amorphous In-Ga-Zn oxide (In:Ga:Zn = 2:1:2), H atom (neighbours Zn at 1.69 Å (which has 4 O), In at 2.04 Å (4 O); nearest O at 2.35 and 2.56 Å) at interstitial H (charge 0; as H on metal; nearest metals Zn at 1.7 Å, In at 2.0 Å, Zn at 3.1 Å, In at 3.2 Å and Ga at 3.3 Å); HSE06 on r2SCAN geometries (remark: a learned potential made the glass; the structure isn't a minimum in HSE06; this form is never the stable one in HSE06); isotropic ¹H hyperfine coupling: 639 MHz; principal ¹H hyperfine value (smallest in size): 636 MHz; principal ¹H hyperfine value (middle in size): 638 MHz; principal ¹H hyperfine value (largest in size): 643 MHz
amorphous InGaZnO4, H atom (neighbours Zn at 1.75 Å (which has 3 O), In at 1.87 Å (4 O); nearest O at 2.76 and 2.76 Å; H at 2.13 Å) at an O vacancy holding two H (charge +1; as two H on metals; the missing O was bonded to 2 In, 1 Ga and 1 Zn; nearest metals In at 2.1 Å, Zn at 2.2 Å, Ga at 2.3 Å, In at 2.7 Å and Zn at 3.1 Å); LAK on r2SCAN geometries (remark: a learned potential made the glass; the structure isn't a minimum in HSE06; this form is never the stable one in HSE06); isotropic ¹H hyperfine coupling: 56.6 MHz; principal ¹H hyperfine value (smallest in size): 52.5 MHz; principal ¹H hyperfine value (middle in size): 53.5 MHz; principal ¹H hyperfine value (largest in size): 63.8 MHz
a-Ga-Zn-O (cation ratio Ga:Zn = 1:1), H atom (neighbours Zn at 1.77 Å (which has 3 O), Zn at 1.87 Å (4 O); nearest O at 2.51 and 2.60 Å) with the most spin in its sphere at interstitial H (charge 0; as H on metal; nearest metals Zn at 1.8 Å, Zn at 1.9 Å, Zn at 3.0 Å, Ga at 3.2 Å and Zn at 3.3 Å); HSE06 on r2SCAN geometries (remark: a learned potential made the glass; the structure isn't a minimum in HSE06; this form is never the stable one in HSE06); isotropic ¹H hyperfine coupling: 884 MHz; principal ¹H hyperfine value (smallest in size): 883 MHz; principal ¹H hyperfine value (middle in size): 883 MHz; principal ¹H hyperfine value (largest in size): 886 MHz
amorphous In-Ga-Zn oxide (In:Ga:Zn = 1:1:2), H atom (neighbours Zn at 1.69 Å (which has 3 O), Zn at 1.74 Å (4 O), In at 2.42 Å (4 O); nearest O at 2.71 and 2.74 Å) at an O vacancy holding one H (charge 0; as H on metal; the missing O was bonded to 1 In and 3 Zn; nearest metals Zn at 1.7 Å, In at 1.9 Å, Zn at 2.1 Å, Zn at 2.6 Å and Zn at 3.5 Å); HSE06 on r2SCAN geometries (remark: not checked against measurements; a learned potential made the glass; it may ionize in a larger cell; this form is never the stable one in HSE06); isotropic ¹H hyperfine coupling: 114 MHz; principal ¹H hyperfine value (smallest in size): 109 MHz; principal ¹H hyperfine value (middle in size): 110 MHz; principal ¹H hyperfine value (largest in size): 122 MHz
amorphous phase of In-Ga-Zn-O with 3:1:2 cation stoichiometry, H atom (neighbours Zn at 1.84 Å (which has 4 O), In at 2.31 Å (5 O); nearest O at 2.17 and 2.40 Å) with the most spin in its sphere at interstitial H (charge 0; as H on metal; nearest metals Zn at 1.8 Å, In at 2.3 Å, In at 2.8 Å, Zn at 3.0 Å and Ga at 3.1 Å); LAK on r2SCAN geometries (remark: a learned potential made the glass; the structure isn't a minimum in HSE06; this form is never the stable one in HSE06); isotropic ¹H hyperfine coupling: 1016 MHz; principal ¹H hyperfine value (smallest in size): 1011 MHz; principal ¹H hyperfine value (middle in size): 1015 MHz; principal ¹H hyperfine value (largest in size): 1021 MHz
amorphous phase of In-Ga-Zn-O with 1:2:1 cation stoichiometry, H atom (neighbours Zn at 1.94 Å (which has 4 O); nearest O at 2.18 and 2.59 Å) with the most spin in its sphere at interstitial H (charge 0; as H on metal; nearest metals Zn at 1.9 Å, Ga at 2.7 Å, Ga at 3.0 Å, Ga at 3.2 Å and Zn at 3.4 Å); HSE06 on r2SCAN geometries (remark: a learned potential made the glass; the structure isn't a minimum in HSE06; this form is never the stable one in HSE06); isotropic ¹H hyperfine coupling: 1192 MHz; principal ¹H hyperfine value (smallest in size): 1190 MHz; principal ¹H hyperfine value (middle in size): 1193 MHz; principal ¹H hyperfine value (largest in size): 1194 MHz
amorphous phase of In-Ga-Zn-O with 1:3:6 cation stoichiometry, H that isn't a hydroxyl's at interstitial H (charge 0; with a neutral H atom or a hole on O); HSE06 on r2SCAN geometries (remark: a learned potential made the glass; such forms are almost never the stable ones; some sites aren't minima in HSE06; most sites ionize in HSE06); isotropic ¹H hyperfine coupling (mean over 11 sites): 850 MHz; isotropic ¹H hyperfine coupling (lowest of 11 sites): 379 MHz; isotropic ¹H hyperfine coupling (highest of 11 sites): 1200 MHz; scatter (1σ) of the isotropic ¹H hyperfine coupling (over 11 sites): 241 MHz
a-Ga-Zn-O (cation ratio Ga:Zn = 5:1), H atom (neighbours Ga at 1.57 Å (which has 3 O), Ga at 2.08 Å (4 O); nearest O at 2.53 and 2.67 Å) at an O vacancy holding one H (charge 0; as H on metal; the missing O was bonded to 3 Ga; nearest metals Ga at 1.7 Å, Ga at 2.2 Å, Ga at 2.4 Å, Ga at 3.1 Å and Zn at 3.5 Å); DFT (r2SCAN) (remark: not checked against measurements; a learned potential made the glass; this form is never the stable one in HSE06); isotropic ¹H hyperfine coupling: 127 MHz; principal ¹H hyperfine value (smallest in size): 122 MHz; principal ¹H hyperfine value (middle in size): 124 MHz; principal ¹H hyperfine value (largest in size): 136 MHz
amorphous Ga2O3, H atom (neighbours Ga at 1.77 Å (which has 4 O); nearest O at 1.86 and 2.54 Å) at interstitial H (charge 0; as H on metal; nearest metals Ga at 1.8 Å, Ga at 2.3 Å, Ga at 2.7 Å, Ga at 3.0 Å and Ga at 3.0 Å); LAK on r2SCAN geometries (remark: a learned potential made the glass; this form is never the stable one in HSE06); isotropic ¹H hyperfine coupling: 907 MHz; principal ¹H hyperfine value (smallest in size): 899 MHz; principal ¹H hyperfine value (middle in size): 908 MHz; principal ¹H hyperfine value (largest in size): 916 MHz
amorphous phase of In-Ga-Zn-O with 2:1:1 cation stoichiometry, H atom (neighbours Zn at 1.68 Å (which has 3 O), Ga at 1.70 Å (4 O); nearest O at 2.44 and 2.52 Å; H at 1.94 Å) at an O vacancy holding two H (charge +1; as two H on metals; the missing O was bonded to 1 In, 1 Ga and 1 Zn; nearest metals Zn at 1.7 Å, Ga at 2.0 Å, In at 2.3 Å, Ga at 2.8 Å and Zn at 3.6 Å); LAK on r2SCAN geometries (remark: a learned potential made the glass; the structure isn't a minimum in HSE06; this form is never the stable one in HSE06); isotropic ¹H hyperfine coupling: 389 MHz; principal ¹H hyperfine value (smallest in size): 384 MHz; principal ¹H hyperfine value (middle in size): 386 MHz; principal ¹H hyperfine value (largest in size): 397 MHz
amorphous Ga-Zn oxide (Ga:Zn = 1:5), H atom (neighbours Zn at 1.68 Å (which has 3 O), Ga at 1.77 Å (3 O); nearest O at 2.54 and 2.74 Å) at an O vacancy holding one H (charge 0; as H on metal; the missing O was bonded to 1 Ga and 3 Zn; nearest metals Ga at 1.6 Å, Zn at 2.0 Å, Zn at 2.1 Å, Zn at 2.8 Å and Ga at 3.2 Å); LAK on r2SCAN geometries (remark: not checked against measurements; a learned potential made the glass; this form is never the stable one in HSE06); isotropic ¹H hyperfine coupling: 201 MHz; principal ¹H hyperfine value (smallest in size): 195 MHz; principal ¹H hyperfine value (middle in size): 197 MHz; principal ¹H hyperfine value (largest in size): 211 MHz
amorphous In-Ga-Zn oxide (In:Ga:Zn = 2:2:1), H atom (neighbours In at 2.27 Å (which has 4 O), In at 2.35 Å (6 O); nearest O at 2.10 and 2.27 Å) with the most spin in its sphere at interstitial H (charge 0; as H on metal; nearest metals In at 2.3 Å, Ga at 2.3 Å, In at 2.4 Å, Ga at 2.4 Å and Ga at 2.9 Å); HSE06 on r2SCAN geometries (remark: a learned potential made the glass; this form is never the stable one in HSE06); isotropic ¹H hyperfine coupling: 1177 MHz; principal ¹H hyperfine value (smallest in size): 1172 MHz; principal ¹H hyperfine value (middle in size): 1176 MHz; principal ¹H hyperfine value (largest in size): 1181 MHz
amorphous phase of In-Ga-Zn-O with 1:4:1 cation stoichiometry, H atom (neighbours Zn at 1.77 Å (which has 5 O); nearest O at 2.33 and 2.33 Å; H at 2.25 Å) with the most spin in its sphere at an O vacancy holding two H (charge +1; as two H on metals; the missing O was bonded to 3 Ga and 1 Zn; nearest metals Ga at 1.8 Å, Ga at 2.0 Å, Ga at 2.4 Å, Zn at 2.5 Å and Ga at 3.5 Å); DFT (r2SCAN) (remark: a learned potential made the glass; the structure isn't a minimum in HSE06; this form is never the stable one in HSE06); isotropic ¹H hyperfine coupling: 1065 MHz; principal ¹H hyperfine value (smallest in size): 1062 MHz; principal ¹H hyperfine value (middle in size): 1066 MHz; principal ¹H hyperfine value (largest in size): 1067 MHz
a-In-Zn-O (cation ratio In:Zn = 5:1), H atom (neighbours Zn at 1.85 Å (which has 4 O); nearest O at 2.18 and 2.38 Å) with the most spin in its sphere at interstitial H (charge 0; as H on metal; nearest metals Zn at 1.9 Å, Zn at 2.8 Å, Zn at 3.0 Å, In at 3.0 Å and In at 3.1 Å); DFT (r2SCAN) (remark: a learned potential made the glass; this form is never the stable one in HSE06); isotropic ¹H hyperfine coupling: 1118 MHz; principal ¹H hyperfine value (smallest in size): 1115 MHz; principal ¹H hyperfine value (middle in size): 1119 MHz; principal ¹H hyperfine value (largest in size): 1121 MHz
a-Ga-Zn-O (cation ratio Ga:Zn = 2:1), H atom (neighbours Ga at 1.73 Å (which has 3 O), Zn at 1.83 Å (3 O), Ga at 2.13 Å (4 O); nearest O at 2.46 and 2.62 Å; H at 1.77 Å) at an O vacancy holding two H (charge +1; as two H on metals; the missing O was bonded to 2 Ga and 1 Zn; nearest metals Zn at 1.8 Å, Ga at 1.9 Å, Ga at 2.2 Å, Ga at 3.0 Å and Ga at 3.3 Å); HSE06 on r2SCAN geometries (remark: a learned potential made the glass; the structure isn't a minimum in HSE06; this form is never the stable one in HSE06); isotropic ¹H hyperfine coupling: 488 MHz; principal ¹H hyperfine value (smallest in size): 482 MHz; principal ¹H hyperfine value (middle in size): 483 MHz; principal ¹H hyperfine value (largest in size): 498 MHz
amorphous phase of In-Ga-Zn-O with 1:3:2 cation stoichiometry, H atom (neighbours Zn at 1.60 Å (which has 4 O); nearest O at 2.52 and 2.56 Å) with the most spin in its sphere at interstitial H (charge 0; as H on metal; nearest metals Zn at 1.6 Å, Ga at 2.5 Å, Zn at 2.8 Å, Ga at 3.0 Å and In at 3.2 Å); HSE06 on r2SCAN geometries (remark: a learned potential made the glass; the structure isn't a minimum in HSE06; this form is never the stable one in HSE06); isotropic ¹H hyperfine coupling: 918 MHz; principal ¹H hyperfine value (smallest in size): 917 MHz; principal ¹H hyperfine value (middle in size): 918 MHz; principal ¹H hyperfine value (largest in size): 920 MHz
amorphous phase of In-Ga-Zn-O with 5:1:6 cation stoichiometry, H atom (nearest O at 0.972 and 2.65 Å; its O has Zn at 2.05 Å (which has 4 O), In at 2.30 Å (5 O), In at 2.33 Å (5 O)) at an O vacancy holding two H (charge +1; as one H on metal and a hydroxyl; the missing O was bonded to 2 In and 1 Ga; nearest metals Ga at 1.9 Å, In at 2.4 Å, In at 2.5 Å, Zn at 3.2 Å and Zn at 3.7 Å); HSE06 on r2SCAN geometries (remark: not checked against measurements; a learned potential made the glass; this form is never the stable one in HSE06); isotropic ¹H hyperfine coupling: -15.9 MHz; principal ¹H hyperfine value (smallest in size): 7.9 MHz; principal ¹H hyperfine value (middle in size): -24.7 MHz; principal ¹H hyperfine value (largest in size): -30.8 MHz
amorphous In-Zn oxide (In:Zn = 1:3), H atom (neighbours Zn at 1.68 Å (which has 4 O), Zn at 2.00 Å (5 O), Zn at 2.24 Å (4 O); nearest O at 2.14 and 2.21 Å) with the most spin in its sphere at interstitial H (charge 0; as H on metal; nearest metals Zn at 1.7 Å, Zn at 2.0 Å, Zn at 2.2 Å, Zn at 2.7 Å and Zn at 2.8 Å); LAK on r2SCAN geometries (remark: a learned potential made the glass; the structure isn't a minimum in HSE06; this form is never the stable one in HSE06); isotropic ¹H hyperfine coupling: 808 MHz; principal ¹H hyperfine value (smallest in size): 804 MHz; principal ¹H hyperfine value (middle in size): 807 MHz; principal ¹H hyperfine value (largest in size): 812 MHz
amorphous In-Ga-Zn oxide (In:Ga:Zn = 1:1:4), H atom (neighbours Zn at 1.77 Å (which has 4 O), In at 1.94 Å (4 O), Zn at 1.95 Å (3 O); nearest O at 2.54 and 2.61 Å) at an O vacancy holding two H (charge +1; as two H on metals; the missing O was bonded to 2 In and 2 Zn; nearest metals Zn at 2.0 Å, In at 2.0 Å, Zn at 2.2 Å, In at 2.9 Å and Ga at 3.0 Å); LAK on r2SCAN geometries (remark: a learned potential made the glass; the structure isn't a minimum in HSE06; this form is never the stable one in HSE06); isotropic ¹H hyperfine coupling: 65.7 MHz; principal ¹H hyperfine value (smallest in size): 63.2 MHz; principal ¹H hyperfine value (middle in size): 64.3 MHz; principal ¹H hyperfine value (largest in size): 69.4 MHz
a-In-Zn-O (cation ratio In:Zn = 1:2), H atom (neighbours Zn at 1.74 Å (which has 3 O), Zn at 1.85 Å (4 O), In at 2.04 Å (4 O); nearest O at 2.58 and 2.65 Å) at an O vacancy holding one H (charge 0; as H on metal; the missing O was bonded to 1 In and 2 Zn; nearest metals Zn at 1.8 Å, Zn at 2.0 Å, In at 2.1 Å, In at 3.2 Å and Zn at 3.3 Å); LAK on r2SCAN geometries (remark: not checked against measurements; a learned potential made the glass; it may ionize in a larger cell; this form is never the stable one in HSE06); isotropic ¹H hyperfine coupling: 12.4 MHz; principal ¹H hyperfine value (smallest in size): 11.1 MHz; principal ¹H hyperfine value (middle in size): 11.6 MHz; principal ¹H hyperfine value (largest in size): 14.4 MHz
amorphous phase of In-Ga-Zn-O with 10:1:1 cation stoichiometry, H atom (neighbours In at 1.87 Å (which has 4 O), In at 1.95 Å (4 O); nearest O at 2.76 and 2.82 Å) at an O vacancy holding one H (charge 0; as H on metal; the missing O was bonded to 4 In; nearest metals In at 1.9 Å, In at 2.3 Å, Zn at 2.6 Å, In at 2.8 Å and In at 2.9 Å); LAK on r2SCAN geometries (remark: not checked against measurements; a learned potential made the glass; it may ionize in a larger cell; this form is never the stable one in HSE06); isotropic ¹H hyperfine coupling: 27.3 MHz; principal ¹H hyperfine value (smallest in size): 25.2 MHz; principal ¹H hyperfine value (middle in size): 25.7 MHz; principal ¹H hyperfine value (largest in size): 30.8 MHz
a-In-Ga-O (cation ratio In:Ga = 1:5), H that isn't a hydroxyl's at an O vacancy holding one H (charge 0; with one electron trapped on metals); LAK on r2SCAN geometries (remark: not checked against measurements; a learned potential made the glass; such forms are almost never the stable ones; some sites may ionize in a larger cell; some sites aren't minima in HSE06); isotropic ¹H hyperfine coupling (mean over 13 sites): 45 MHz; isotropic ¹H hyperfine coupling (lowest of 13 sites): 6 MHz; isotropic ¹H hyperfine coupling (highest of 13 sites): 159 MHz; scatter (1σ) of the isotropic ¹H hyperfine coupling (over 13 sites): 46 MHz; isotropic ¹H hyperfine coupling (mean over the 7 sites where it's bonded to 2 Ga): 21 MHz; isotropic ¹H hyperfine coupling (mean over the 4 sites where it's bonded to 1 In and 1 Ga): 75 MHz
amorphous Ga-Zn oxide (Ga:Zn = 1:2), H atom (neighbours Zn at 1.62 Å (which has 3 O), Zn at 1.89 Å (3 O), Zn at 2.24 Å (4 O); nearest O at 2.62 and 2.66 Å) at an O vacancy holding one H (charge 0; as H on metal; the missing O was bonded to 1 Ga and 3 Zn; nearest metals Zn at 1.7 Å, Zn at 1.9 Å, Zn at 2.3 Å, Ga at 2.7 Å and Zn at 3.3 Å); DFT (r2SCAN) (remark: not checked against measurements; a learned potential made the glass; this form is never the stable one in HSE06); isotropic ¹H hyperfine coupling: 25.1 MHz; principal ¹H hyperfine value (smallest in size): 23.2 MHz; principal ¹H hyperfine value (middle in size): 23.9 MHz; principal ¹H hyperfine value (largest in size): 28.2 MHz
amorphous phase of In-Ga-Zn-O with 3:1:1 cation stoichiometry, H atom (neighbours Zn at 1.72 Å (which has 4 O), In at 1.89 Å (4 O); nearest O at 2.49 and 2.52 Å) at interstitial H (charge 0; as H on metal; nearest metals Zn at 1.7 Å, In at 1.9 Å, In at 3.4 Å, In at 3.5 Å and Zn at 3.6 Å); HSE06 on r2SCAN geometries (remark: a learned potential made the glass; the structure isn't a minimum in HSE06; this form is never the stable one in HSE06); isotropic ¹H hyperfine coupling: 490 MHz; principal ¹H hyperfine value (smallest in size): 487 MHz; principal ¹H hyperfine value (middle in size): 488 MHz; principal ¹H hyperfine value (largest in size): 494 MHz